Calculated properties

Ba2SeSn4Te5 [P-3m1] by r2SCAN+rVV10 -> bulk modulus 42 GPa
NiO2 [C2/m] by r2SCAN+U+rVV10 -> density 5.75 g/cm³, energy above competing phases 207 meV/atom
TiZn2Al [P4/mmm], spin-orbit: if heavy by phonons alone in r2SCAN, at 300 K -> phonon-limited resistivity at 300 K in r2SCAN, with any correction for spin-orbit coupling 9.81 μΩ cm, mean free path of electrons at 300 K in r2SCAN, with any correction for spin-orbit coupling 15.9 nm
B4GeO14SiSr4 [P1] by r2SCAN meta-GGA -> static permittivity 8
AgCdHgInS4(1 1 0) [I-4] by r2SCAN+rVV10 -> surface energy 0.5 J/m2
WSiO5 [P4/n] by r2SCAN meta-GGA -> energy of formation -2.6 eV/atom
CHf2O [R-3m] by r2SCAN meta-GGA -> shear modulus 124 GPa, Young's modulus 314 GPa
BaNaNb2O6 [Fm-3m] by r2SCAN meta-GGA -> density 5.61 g/cm³, energy above competing phases -6 meV/atom, cohesive energy 6.23 eV/atom, states at Fermi level 0.18 per eV per atom
Al3CdCuSb2Te3 [Imm2] by r2SCAN+rVV10 -> density 4.98 g/cm³, energy above competing phases 70 meV/atom, cohesive energy 3.29 eV/atom
MoGeAs [Cm] by HSE06 hybrid DFT -> calculated band gap 0.2 eV
ScThS3 [Cmcm] by r2SCAN+rVV10 -> volume 21 Å³/atom
2H-MoSe2 by PBEsol, with HSE06's band energies -> weighted hole mobility, the mobility times the density-of-states mass to the power 3/2 130 cm²/(V s), hole mobility in the basal plane 180 cm²/(V s)